At the DFT-PBEsol level, Ba3ZrRu2O9 (P63/mmc) shows an average DOS within approximately ±0.4 eV of the Fermi level of 0.449 states/eV per atom.

At the PW91 level, Zr substituting for Hf in C14 HfOs2 (sublattice concentration 1/12) shows an average DOS within approximately ±0.4 eV of the Fermi level of 0.896 states/eV per atom.

At the LAK level, AuPTeI (Pmc21) shows an average DOS within approximately ±0.4 eV of the Fermi level of 0.475 states/eV per atom.

According to DFT-PBE, Zr substituting for Ti in Hf2TiCN2 (P-3m1) (sublattice concentration 1/4) has an average DOS within approximately ±0.4 eV of the Fermi level of 0.335 states/eV per atom.

According to DFT-r2SCAN, dhcp Pd (P63/mmc) has an average DOS within approximately ±0.4 eV of the Fermi level of 1.766 states/eV per atom.

At the DFT-PBEsol level, Sn substituting for In in CuPt-ordered InGaSb2 (R3m) (25% Sn) shows an average DOS within approximately ±0.4 eV of the Fermi level of 0.181 states/eV per atom.

According to DFT-PBE, Al substituting for Si (site 2 of 3) in TaSiC2 (P3m1) (sublattice concentration 1/12) (remark: doubtful) has an average DOS within approximately ±0.4 eV of the Fermi level of 0.229 states/eV per atom.

At the DFT-PBEsol level, VFe2CoN (Pmmm) (remark: doubtful) shows an average DOS within approximately ±0.4 eV of the Fermi level of 0.902 states/eV per atom, a spin polarization near the Fermi level of -11.58 %, a largest atomic spin magnetic moment of 2.243 μ_B and a formation energy referenced to the P4/mmm phases of VFe3N and VCo3N of -19.89 meV atom⁻¹.

At the revTPSS level, a neutral vacancy on the N sublattice in TaNb2N3 (P-62m) (calculated in a cell of 36 atoms) shows an average DOS within approximately ±0.4 eV of the Fermi level of 0.191 states/eV per atom.

According to DFT-PBEsol, ordered Hf0.5Ti0.5NbO4 (Cm) (remark: doubtful) has an average DOS within approximately ±0.4 eV of the Fermi level of 0.201 states/eV per atom.

According to DFT-PBEsol, Ti2AlN (P63/mmc) has an average DOS within approximately ±0.4 eV of the Fermi level of 0.454 states/eV per atom.

According to DFT-PBEsol, N substituting for O in siderite (FeCO3) (R-3c) (16.7% N) (remark: doubtful) has an average DOS within approximately ±0.4 eV of the Fermi level of 0.584 states/eV per atom and a spin polarization near the Fermi level of -64.58 %.